{"formula": "Ba3Bi2RuO9", "sg": "P-1", "xc": "r2SCAN+rVV10", "ΔEf [eV atom⁻¹]": -2.10}
{"formula": "Cu4Te3Se", "sg": "Pmn21", "xc": "DFT (r2SCAN)", "cell volume per atom [Å3/atom]": 23.5}